1. solid Hf(C7H7)(C5H5) (C7H7 has SMILES C1=CC=C[CH-]C=C1), molecular crystal, space group Pnma, 4 formula units per primitive cell, hypothetical packing copied from the Zr analogue: rev-vdW-DF2 mean r(Hf–C) 2.374 Å, nearest C–H distance between neighboring molecules 2.54 Å, shortest intermolecular H···H distance 2.34 Å, shortest intermolecular C···C distance 3.57 Å